Computed values

| compound | system | theory | remark | result |
|---|---|---|---|---|
| melt-quenched amorphous InGaZnO$_4$ (quench rate 270 K/ps) | O atom (bonded to 1 In, 1 Ga and 2 Zn; to 2 In and 2 Zn without the defect; 3.78 Å from the defect) at an O vacancy holding one H (charge -1; as H on metal; the missing O was bonded to 1 In, 1 Ga and 2 Zn; nearest metals Zn at 1.7 Å, Zn at 1.8 Å, Ga at 1.8 Å, In at 2.6 Å and Zn at 3.3 Å) | LAK on r²SCAN geometries | such values missed their lab check; a learned potential made the glass; it may ionize in a larger cell; metals trap two of the electrons, and in HSE06 such forms are almost never as stable as charge +1 | nuclear quadrupole coupling constant C_Q of ¹⁷O 2.31 MHz |
| Ga$_2$O$_3$ in the amorphous phase | O atom (bonded to 4 Ga at 1.86 to 2.13 Å), defect-free, melt-quenched sample 1 | r²SCAN with semicore states | such values missed their lab check; a learned potential made the glass | nuclear quadrupole coupling constant C_Q of ¹⁷O 3.09 MHz |
| amorphous In-Ga oxide (In:Ga = 3:1) | O atom (bonded to 2 In and 1 Ga; 3.75 Å from the defect) at interstitial H (charge -1; as a hydroxyl; nearest metals In at 2.7 Å, In at 2.7 Å, In at 2.7 Å, Ga at 2.8 Å and In at 3.2 Å) | HSE06 on r²SCAN geometries | such values missed their lab check; a learned potential made the glass; metals trap two of the electrons, and in HSE06 such forms are almost never as stable as charge +1; includes a lasting rearrangement of the glass | nuclear quadrupole coupling constant C_Q of ¹⁷O 3.30 MHz |
| amorphous In-Zn oxide (In:Zn = 1:3) | O atom (of a hydroxyl; neighbours Zn at 1.93 Å (which has 4 O), Zn at 2.06 Å (3 O), In at 2.34 Å (6 O); H at 0.983 Å; 0.98 Å from the defect) at interstitial H (charge -1; as a hydroxyl; nearest metals Zn at 2.2 Å, Zn at 2.4 Å, Zn at 2.4 Å, In at 2.6 Å and Zn at 2.7 Å) | HSE06 on r²SCAN geometries | such values missed their lab check; a learned potential made the glass; it may ionize in a larger cell; metals trap two of the electrons, and in HSE06 such forms are almost never as stable as charge +1; includes a lasting rearrangement of the glass | nuclear quadrupole coupling constant C_Q of ¹⁷O -5.58 MHz; quadrupolar asymmetry 0.28 |
| amorphous 4:2:3 indium-gallium-zinc oxide | O atom (bonded to 2 In and 2 Zn; 3.33 Å from the defect) at an O vacancy (charge 0; the missing O was bonded to 2 In and 2 Zn; nearest metals In at 1.7 Å, In at 2.2 Å, Zn at 2.2 Å, Zn at 2.6 Å and In at 3.4 Å) | HSE06 on r²SCAN geometries | such values missed their lab check; a learned potential made the glass; the sign means little, as η is near 1 | nuclear quadrupole coupling constant C_Q of ¹⁷O 0.58 MHz |
| amorphous In-Ga-Zn oxide (In:Ga:Zn = 2:1:1) | O atom (bonded to 2 In and 1 Ga; 3.16 Å from the defect) at an O vacancy (charge 0; the missing O was bonded to 1 In, 1 Ga and 2 Zn; nearest metals In at 1.5 Å, Ga at 1.8 Å, Zn at 1.8 Å, Zn at 2.8 Å and Ga at 3.7 Å) | LAK on r²SCAN geometries | such values missed their lab check; a learned potential made the glass | nuclear quadrupole coupling constant C_Q of ¹⁷O 4.09 MHz |
| amorphous In-Zn oxide (In:Zn = 1:2) | O atom (bonded to 4 Zn; 3.54 Å from the defect) at an O vacancy holding one H (charge +1; as H on metal; the missing O was bonded to 2 In and 2 Zn; nearest metals Zn at 1.9 Å, In at 2.1 Å, In at 2.3 Å, Zn at 2.9 Å and Zn at 3.5 Å) | HSE06 on r²SCAN geometries | such values missed their lab check; a learned potential made the glass; the sign means little, as η is near 1 | nuclear quadrupole coupling constant C_Q of ¹⁷O -0.89 MHz |
| amorphous 1:1:2 indium-gallium-zinc oxide | O atom (bonded to 1 Ga and 2 Zn; 3.68 Å from the defect) at an O vacancy holding one H (charge -1; as H on metal; the missing O was bonded to 2 Ga and 1 Zn; nearest metals In at 1.8 Å, Zn at 2.1 Å, Ga at 2.7 Å, In at 3.0 Å and Ga at 3.1 Å) | DFT (r2SCAN) | such values missed their lab check; a learned potential made the glass; it may ionize in a larger cell; metals trap two of the electrons, and in HSE06 such forms are almost never as stable as charge +1 | nuclear quadrupole coupling constant C_Q of ¹⁷O 5.93 MHz; quadrupolar asymmetry 0.26 |